Crystal & Space group & Theory & Work function [eV] \\
\hline
Ge$_2$LaRu$_2$(105) surface & I4/mmm, no. 139 & DFT (PBEsol) & 3.6 \\